Calculated properties

Task: estimate the r2SCAN result for an O atom (neighbours Ga at 1.81 Å (which has 3 O), Zn at 1.96 Å (4 O), In at 2.19 Å (6 O); 3.05 Å from the defect) at an O vacancy (charge +1; the missing O was bonded to 2 Ga and 1 Zn; nearest metals Ga at 1.8 Å, Zn at 2.0 Å, Ga at 2.6 Å, Ga at 3.0 Å and Zn at 3.5 Å) in amorphous InGaZnO4 (cooled at 3 K/ps) (remark: not checked against measurements; a learned potential made the glass; this form is never the stable one in HSE06).
Answer: ¹⁷O isotropic hfcc -55.5 MHz, smallest-magnitude principal component of the oxygen-17 hyperfine interaction -41.9 MHz, intermediate-magnitude ¹⁷O A-tensor principal component -42.2 MHz and largest-magnitude principal value of the ¹⁷O hyperfine tensor -82.4 MHz